Calculated properties

Formula  Space group  Case  observed  Theory  Remark  Result
Fm-3m CeO2 (110)/P21/m Bi2In4S9 (001)  -  -  -  r2SCAN+rVV10 with HSE06 band edges  this method missed its lab check  conduction band step from Bi2In4S9 to CeO2 -0.39 eV
monolayer SnS supported on Sc (10-10)  -  -  -  r2SCAN+rVV10  the sheet didn't stay whole  vertical distance between the monolayer and the surface 1.53 angstrom
Cu4CdZnSn2S8  P-42m  -  -  GW (G0W0@r2SCAN)  -  calculated band gap with SOC 0.89 eV
Ba12Zn6Al  Im-3  -  -  DFT-r2SCAN  -  absolute value of eQV_zz/h at the zinc nucleus 9.50 MHz; position of the highest-frequency peak in the zinc NQR spectrum 2.55 MHz; principal component of the electric field gradient at the aluminum site 0.00 ×10²¹ V/m²
CaMg6VO8  P4/mmm  -  -  r2SCAN+SOC  -  magnetic anisotropy energy density 0.0031 MJ/m³; E_MAE 0.0031 meV per magnetic atom
TlCeCu2F8  I422  -  -  r2SCAN+U shifted to the HSE06 gap  -  index of refraction n for 589 nm light 1.28
NiRhPd2  P4/mmm  -  -  r2SCAN+SOC  -  orbital moment of Rh for c-axis magnetisation 0.095 μ_B; orbital moment of Pd for c-axis magnetisation 0.043 μ_B; Rh orbital magnetic moment (spin quantization axis along a) 0.100 μ_B; Pd orbital magnetic moment (spin quantization axis along a) 0.040 μ_B
NiIr  P-6m2  193Ir Mössbauer spectrum  -  DFT-r2SCAN  -  Ir quadrupole splitting 1.06 mm/s; principal component of the electric field gradient at the iridium site 6.91 ×10²¹ V/m²; quadrupole asymmetry parameter for iridium 0.00
Mn(NH3)2Cl2  C2/m  -  Mn(NH3)2Cl2 (Cmmm): Curie-Weiss temperature = -1 K (Curie-Weiss fit above 1.8 K)  r2SCAN+U+rVV10  -  AFM–PM transition temperature TN 9.8 K; Weiss temperature -18 K; highest magnon speed 0.82 km s⁻¹; lowest magnon velocity 0.61 km s⁻¹
RbYO2  R-3m  Cl on O's site, in the growth that favours it most  -  r2SCAN with HSE06 band edges  further charges may be stable  ΔEf(q = +1) with the Fermi energy at the VBM -1.06 eV
Zn2Ga2O5  R3m  -  -  r2SCAN+SOC  -  thermoelectric power of the undoped crystal parallel to the a axis at 900 K -677 μV/K; thermopower S (undoped, c direction, 900 K) -964 μV/K
Rb2KF6  Amm2  -  -  DFT-r2SCAN  -  formation energy -2.00 eV per atom